Crystal  Symmetry  Case  Theory  on-site IFC of Co (softest axis) [eV/Å²]  Co self-force constant in the principal direction of intermediate stiffness [eV/Å²]  on-site force constant of Co along the stiffest direction [eV/Å²]
wurtzite AlN  P63mc  Co on Al's site, charge +1, 5 unpaired electrons  HSE06  18.0  20.4  20.4